Computed values

| Crystal | Symmetry | Case | Functional | Cleavage energy [J/m²] |
|---|---|---|---|---|
| ordered Mg<sub>0.5</sub>Cd<sub>0.5</sub>ClBr | Cm, no. 8 | atomically thin sheet, 3 monolayers | PBE+D3(BJ) | 0.2 |
| ordered MoS<sub>1.5</sub>Se<sub>0.5</sub> | C2/m, no. 12 | atomically thin sheet, 2 monolayers | PET-MAD-S 1.6+D3(BJ) (machine-learned potential) | 0.5 |